Task: estimate the PBE result for AlGaIn2O4 (P-3m1, no. 164).
Answer: density 6.371 g/cm³, mean distance to the nearest neighbour 2.067 Å, lattice constant a 2.987 Å, lattice constant c 13.16 Å and mean distance from the In site to its 2 nearest neighbours 2.294 Å

Q: What does MACE-MPA-0 (machine-learned potential) give for NiPdRu2Si2 (P-6m2, no. 187)?
A: The energy of formation is -0.31 eV/atom.